formula	space group	system	theory	remark	relaxed ΔW_sep per S atom (bulk-to-surface E_seg, negative if embrittling) [eV]	relative change in relaxed work of separation with respect to the pure crystal [%]	Griffith work of fracture after relaxation (both fracture surfaces together) [J/m2]
MoSi2	I4/mmm	cleavage through a sheet of S on Si sites in the (001) plane, C11b structure, 2.44 S per nm² or 1 per 4 primitive cells of the plane, neutral cell, cut between atomic planes 1.33 Å apart, with Si outermost on both sides	r²SCAN	not checked against measurements	-2.47	-19.6	3.96